Computed values

MoF₃ (No. 193); r2SCAN+U; density: 4.06 g/cm³; energy above competing phases: 201 meV/atom; vs experiment: MoF3 (R-3c): density 4.64 g/cm³